DFT results

r2SCAN + Landauer transport predicts that S substituting for Al at the Σ5 (310)[001] symmetric tilt grain boundary in L12 Al3Sc (1.89 solute atoms per nm²) (remark: this method missed its lab check on pure metals' clean boundaries; may not be converged) has an added area-specific resistance vs. the undoped boundary of 0.48 fΩ m², a RA product of 2.27 fΩ m², a mean electron reflectance of 56.8 % and an area-normalized Landauer conductance of 0.2498 ×10¹⁵ S/m².

PBEsol + Landauer transport gives Cl substituting for Al at the Σ3 (112)[1-10] symmetric tilt grain boundary in CsCl-type RuAl (1.15 solute atoms per nm²) (remark: the same calculation in r2SCAN missed its lab check on pure metals' clean boundaries; may not be converged) an added area-specific resistance vs. the undoped boundary of 0.107 fΩ m², a RA product of 0.729 fΩ m², a mean electron reflectance of 49.9 % and an area-normalized Landauer conductance of 0.6842 ×10¹⁵ S/m².